When the hexagonal HNiOCl (11-20) surface [P6_3mc] (6.6 Å thick) is calculated with r2SCAN, the computed electronic band gap is 2.0 eV.

When a 2D form of monoclinic HfZrS3Se [C2/m] (thickness of 5 layers) is calculated with HSEsol, the computed Eg^dir is 1.492 eV and the reciprocal of the direction-averaged inverse hole effective mass is 0.249 m₀.

When cobalt substituting for titanium in titanium(IV) oxide-II [Pbcn] (1 out of 8) is calculated with mBEEF, the net spin magnetic moment per cell is 1 μ_B and the maximum local spin moment is 0.529 μ_B.

When the (100) surface of MgPbS2 [C2/m] (22.5 Å film) is calculated with r2SCAN, the valence band maximum below the vacuum level is 4.5 eV.

We ran PET-MAD-S 1.6 (machine-learned potential) on triclinic Al7P4SbAs2 [P1] and found that its ΔHf is -0.6 eV atom⁻¹.

When vanadium substituting for iron in rhombohedral LiLa2FeO6 [R-3] (1 out of 4) is calculated with EV93 (remark: not the ground state), the computed max. energy gap near EF is 0.915 eV and the computed energy gap between occupied and unoccupied states is 0.915 eV.

We ran HSE06 on the monoclinic VMo2 (001) surface [C2/m] (4.4 Å thick) (remark: doubtful: it includes the strain energy of another functional's geometry) and found that its specific surface energy is 3.2 J/m^2.

When trigonal In2GaP2As [P-3m1] is calculated with PET-OMat-S (machine-learned potential), the ΔHf is 0.0 eV atom⁻¹.